Calculated properties

According to HSE06 on r2SCAN+rVV10 geometries, a free-standing (-111) film of 3 cation layers cut from monoclinic (P21/c) Hf0.5Zr0.5O2 (Hf and Zr in alternate planes, in-plane lattice relaxed, with areas as cut, bare) (remark: not checked against measurements; the k-mesh can miss a band edge) has an electron affinity (from the bulk band edge, mean of both faces) of 2.55 eV.